PBEsol on HSE06 geometries gives the S-vacancy pair (S(C)–V(Si)) in 4H-carborundum (4H polytype, charge 0, spin 1, on the hexagonal site of C and the hexagonal site of Si, about Cs symmetry, nucleus: C with 3 Si at 1.82 Å, 3.33 Å from the atom with the most spin) a ¹³C isotropic hyperfine parameter a_iso of 42.4 MHz, a dipolar part of the ¹³C hyperfine interaction, (A∥ − A_iso)/2 of 18.2 MHz and a N↑ − N↓ in the atom's Voronoi cell of 0.425 electrons.
DD-PBE0 on HSE06 geometries predicts that substitutional Y in carbon (C) (Fd-3m, no. 227) (charge +2, spin 3/2, about C3v symmetry, nucleus: C with 3 C at 1.48 to 1.51 Å and 1 Y at 2.00 Å, with the most spin, mean of 3 alike) (remark: the ground state is unsure) has a ¹³C isotropic hyperfine parameter a_iso of 36.2 MHz, a dipolar part of the ¹³C hyperfine interaction, (A∥ − A_iso)/2 of 22.3 MHz and a N↑ − N↓ in the atom's Voronoi cell of 0.545 electrons.